Calculated properties

crystal	symmetry	case	functional	result
Pb7S4Se3	C2/m, monoclinic	As_Se defect (site 2 of 2), substituted fraction x = 1/9	r2SCAN meta-GGA	lattice constant a 7.390 Å; b-axis lattice constant 4.272 Å; c 24.64 Å; average nearest-neighbor distance at the 6-coordinate dopant site 2.965 Å; atomic volume change ΔΩ/Ω_0 -0.629 %
MnRhSi	Pnma, orthorhombic	-	r2SCAN meta-GGA	DOS within ~0.4 eV of E_F 0.301 states/eV per atom; spin polarisation in the vicinity of the Fermi level -23.11 %; largest local magnetic moment (spin contribution) 3.758 Bohr magnetons
Mg3Cu8Zn	Cm, monoclinic	Li_Cu defect (site 3 of 4), substituted fraction x = 1/24	PET-OMat-S (machine-learned potential)	substitutional energy 0.05 eV
SbGaTe3	P-1, triclinic	-	B3PW91	computed largest energy gap near the Fermi level 0.938 eV; computed highest occupied to lowest unoccupied eigenvalue gap 0.938 eV